## interstitial oxygen near the interface between amorphous Al₂O₃ and the underlying amorphous InGa₃Zn₂O₈, 2.9 Å deep in the amorphous Al₂O₃ measured from interface #2, number of bonds: 2 to O for charge +2 e, 3 to Al for charge -2 e
TASK results
remark: one site in one model; the glass itself may hold the carrier; the same calculation in HSE06 missed its lab check
Et − Ev (+1/0), a-InGa₃Zn₂O₈: 0.45 eV

## O vacancy near the amorphous HfO₂/amorphous InGa₃Zn₂O₈ interface, distance to interface 1 = 1.0 Å, in a-HfO₂, Hf coordination number 3
HSE06 results
remark: one site in one model; one charge is only metastable; includes a wider rearrangement of the stack; a lower structure may be missing; this method missed its lab check
Et − Ev (+2/+1), a-InGa₃Zn₂O₈: 5.20 eV
CTL (+2/+1) depth below the a-InGa₃Zn₂O₈ CBM: -2.34 eV
Et − Ev (+2/+1), a-HfO₂: 4.64 eV
CTL (+2/+1) depth below the a-HfO₂ CBM: 0.91 eV
Et − Ev (+2/0), a-InGa₃Zn₂O₈: 4.57 eV
CTL (+2/0) depth below the a-InGa₃Zn₂O₈ CBM: -1.71 eV